At the transition-state theory on PBEsol level, Bi/Ru(0001) (single adatom, B step, triangular microfacet) (remark: the same calculation in r2SCAN+rVV10 missed its lab check on barriers) shows a rate per path of hopping on the terrace (25 °C) of 1.3e+09 s⁻¹, a rate per path of hopping on the terrace (100 °C) of 5.2e+09 s⁻¹ and a rate per path of hopping on the terrace (250 °C) of 2.5e+10 s⁻¹. At the transition-state theory on PBEsol level, Al/Pd(111) (single adatom, B step, triangular microfacet) (remark: the same calculation in r2SCAN+rVV10 missed its lab check on barriers; the adatom is metastable, as it's lower once it enters or rearranges the surface; the program warned about an electronic state; only a scale, as the barrier is under 3 kT) shows a rate per path of hopping on the terrace (400 °C) of 2.6e+11 s⁻¹. According to transition-state theory on r2SCAN+rVV10, a single Mo adatom at an A step (with a square microfacet) of Re(0001) (remark: this method missed its lab check on barriers) has a rate per path of hopping on the terrace (25 °C) of 31000 s⁻¹, a rate per path of hopping on the terrace (100 °C) of 1.3e+06 s⁻¹, a rate per path of hopping on the terrace (250 °C) of 8.6e+07 s⁻¹ and a rate per path of hopping on the terrace (400 °C) of 8.9e+08 s⁻¹. At the transition-state theory on PBEsol with r2SCAN+rVV10's prefactor level, Pd/Al(111) (single adatom, B step, triangular microfacet) (remark: the same calculation in r2SCAN+rVV10 missed its lab check on barriers; the adatom is metastable, as it's lower once it enters or rearranges the surface; only a scale, as the barrier is under 3 kT) shows a rate per path of hopping on the terrace (100 °C) of 1.6e+11 s⁻¹, a rate per path of hopping on the terrace (250 °C) of 3.2e+11 s⁻¹ and a rate per path of hopping on the terrace (400 °C) of 4.7e+11 s⁻¹. According to transition-state theory on r2SCAN+rVV10 with PBEsol's prefactor, a single Ti adatom at an A step (with a square microfacet) of Pt(111) (remark: this method missed its lab check on barriers; the slab's magnetism may be an artefact) has a rate per path of hopping on the terrace (25 °C) of 1.4e+09 s⁻¹, a rate per path of hopping on the terrace (100 °C) of 6.9e+09 s⁻¹, a rate per path of hopping on the terrace (250 °C) of 4.3e+10 s⁻¹ and a rate per path of hopping on the terrace (400 °C) of 1.2e+11 s⁻¹. According to transition-state theory on r2SCAN+rVV10, an isolated Mo adatom at a close-packed step edge of Ag(100) (remark: this method missed its lab check on barriers; the adatom is metastable, as it's lower once it enters or rearranges the surface) has a rate per path of hopping on the terrace (25 °C) of 70000 s⁻¹, a rate per path of hopping on the terrace (100 °C) of 2.3e+06 s⁻¹, a rate per path of hopping on the terrace (250 °C) of 1.3e+08 s⁻¹ and a rate per path of hopping on the terrace (400 °C) of 1.2e+09 s⁻¹. According to transition-state theory on PBEsol, a single Ni adatom at a close-packed step of Nb(110) (remark: the same calculation in r2SCAN+rVV10 missed its lab check on barriers) has a rate per path of hopping on the terrace (25 °C) of 200000 s⁻¹, a rate per path of hopping on the terrace (100 °C) of 5e+06 s⁻¹, a rate per path of hopping on the terrace (250 °C) of 1.9e+08 s⁻¹ and a rate per path of hopping on the terrace (400 °C) of 1.5e+09 s⁻¹. According to transition-state theory on r2SCAN+rVV10, a single Cu adatom at an A step (with a square microfacet) of Au(111) (remark: this method missed its lab check on barriers) has a rate per path of hopping on the terrace (25 °C) of 4.1e+10 s⁻¹ and a rate per path of hopping on the terrace (100 °C) of 9.3e+10 s⁻¹. At the transition-state theory on r2SCAN+rVV10 level, Mg/Ir(111) (single adatom, B step, triangular microfacet) (remark: this method missed its lab check on barriers; the program warned about an electronic state) shows a rate per path of hopping on the terrace (25 °C) of 1.3e+10 s⁻¹, a rate per path of hopping on the terrace (100 °C) of 3.9e+10 s⁻¹ and a rate per path of hopping on the terrace (250 °C) of 1.4e+11 s⁻¹. At the transition-state theory on PBEsol level, a single Al adatom at a close-packed step of V(110) (remark: the same calculation in r2SCAN+rVV10 missed its lab check on barriers) shows a rate per path of hopping on the terrace (25 °C) of 5.9e+10 s⁻¹ and a rate per path of hopping on the terrace (100 °C) of 1.3e+11 s⁻¹. At the transition-state theory on r2SCAN+rVV10 with RPBE's prefactor level, a single In adatom at an A step (with a square microfacet) of Ni(111) (remark: this method missed its lab check on barriers; only a scale, as the barrier is under 3 kT) shows a rate per path of hopping on the terrace (25 °C) of 5.4e+10 s⁻¹, a rate per path of hopping on the terrace (100 °C) of 9.2e+10 s⁻¹, a rate per path of hopping on the terrace (250 °C) of 1.7e+11 s⁻¹ and a rate per path of hopping on the terrace (400 °C) of 2.3e+11 s⁻¹. According to transition-state theory on r2SCAN+rVV10 with PBEsol's prefactor, an isolated Hf adatom at a close-packed step edge of Rh(100) (remark: this method missed its lab check on barriers; the program warned about an electronic state; the slab's magnetism may be an artefact) has a rate per path of hopping on the terrace (25 °C) of 9.5e-06 s⁻¹, a rate per path of hopping on the terrace (100 °C) of 0.028 s⁻¹, a rate per path of hopping on the terrace (250 °C) of 260 s⁻¹ and a rate per path of hopping on the terrace (400 °C) of 40000 s⁻¹. At the transition-state theory on PBEsol level, an isolated Sb adatom at a close-packed step edge of Ta(110) (remark: the same calculation in r2SCAN+rVV10 missed its lab check on barriers) shows a rate per path of hopping on the terrace (25 °C) of 310000 s⁻¹, a rate per path of hopping on the terrace (100 °C) of 7.1e+06 s⁻¹, a rate per path of hopping on the terrace (250 °C) of 2.5e+08 s⁻¹ and a rate per path of hopping on the terrace (400 °C) of 1.8e+09 s⁻¹. At the transition-state theory on r2SCAN+rVV10 level, a single Ta adatom at a B step (with a triangular microfacet) of Mg(0001) (remark: this method missed its lab check on barriers; only a scale, as the barrier is under 3 kT) shows a rate per path of hopping on the terrace (25 °C) of 1.3e+11 s⁻¹, a rate per path of hopping on the terrace (100 °C) of 2e+11 s⁻¹, a rate per path of hopping on the terrace (250 °C) of 3.5e+11 s⁻¹ and a rate per path of hopping on the terrace (400 °C) of 4.7e+11 s⁻¹. According to transition-state theory on RPBE with r2SCAN+rVV10's prefactor, a single Bi adatom at an A step (with a square microfacet) of Zn(0001) (remark: the same calculation in r2SCAN+rVV10 missed its lab check on barriers; only a scale, as the barrier is under 3 kT) has a rate per path of hopping on the terrace (100 °C) of 8.8e+10 s⁻¹, a rate per path of hopping on the terrace (250 °C) of 1.9e+11 s⁻¹ and a rate per path of hopping on the terrace (400 °C) of 3e+11 s⁻¹.